TiRuTe in F-43m
functional: DFT (PBEsol)
remark: without LO-TO splitting
highest phonon wavenumber at q = 0 (without LO–TO splitting): 236 cm⁻¹

AlBN2 in No. 115, under 10 GPa pressure
functional: DFT (PBEsol)
lowest optical phonon frequency at Γ (imaginary shown as negative): 424.6 cm⁻¹
direction-averaged lattice contribution to the thermal conductivity at 300 K: 169.9 W/(m K)
lattice thermal conductivity perpendicular to the c axis at 300 K: 181.1 W/(m K)
κ_ph ∥ c at 300 K: 147.6 W/(m K)
isotopically pure lattice thermal conductivity κ_pure at 300 K, averaged over x, y and z: 174.0 W/(m K)

BeZn4SeTe4 in No. 44, (001) in-plane biaxial strain of -0.75%
functional: WC
theoretical lowest direct bandgap: 1.283 eV

Cd3Hg2S5 in I-4m2
functional: HSE03+SOC
theoretical bandgap: 1.17 eV